First-principles data

| Crystal | System | Functional | Remark | E(pre-reaction complex) − E(surface) − E(gas-phase reactant) [eV] | Energy of the separated products relative to the separated reactants [eV] | Reaction energy from separated reactants to separated products at the most favorable site found [eV] | Reaction energy from isolated reactants to adsorbed products (before desorption) [eV] | Desorption energy of the gas-phase product [eV] |
|---|---|---|---|---|---|---|---|---|
| α-cristobalite SiO2(101) with 4.9 single silanols per nm² | reaction O-SiH2(SiH3)* + NH3 → O-SiH2(NH2)* + SiH4 (co-reactant's ligand exchange; following O-H* + Si3H8 → O-SiH2(SiH3)* + SiH4; the grafted Si is bonded to one O of the surface), 1.63 nm² cell | HSE06-D3(BJ)//r2SCAN+rVV10 | not checked against measurements | -0.76 | -0.49 | -0.85 | -0.78 | 0.30 |